## PdRh₃Y₄ (P4/mmm, no. 123)
DFT (r2SCAN) results
intraband plasma frequency: 4.63 eV
root-mean-square Fermi velocity: 5.72 ×10⁵ m/s
electrical resistivity times electron MFP: 14.8 ×10⁻¹⁶ Ω m²
lowest free-carrier plasma energy: 4.53 eV
maximum Drude plasma frequency: 4.83 eV
ρ × λ (best axis): 13.3 ×10⁻¹⁶ Ω m²

## Rb2Na2CeSe4 (C2/m)
r2SCAN+rVV10 results
conduction-band effective mass along b: 23 m_e